Computed values

PET-OMAD-S+D3(BJ) (machine-learned potential) predicts that SbAlSe2Te in R3m, no. 160 has a C44 of 22.61 GPa and a Poisson's ratio ν_H in the Hill approximation of 0.304.